DFT results

Within harmonic transition-state theory on rev-vdW-DF2, the reaction CH3NH2* → CH2NH2* + H* on Al-terminated θ-CuAl2(001) (remark: this method missed its lab check on barriers) is found to have a lg(k_fwd/s⁻¹) at 200 °C of -2.5, a lg(k_fwd/s⁻¹) at 300 °C of 0.1, a lg(k_fwd/s⁻¹) at 400 °C of 1.9, a common logarithm of the rate constant of the back reaction in s⁻¹ per site, at 300 °C and unit coverages of 2.2 and a log10 of the reactive uptake coefficient per gas-surface collision at T = 300 °C of -7.3.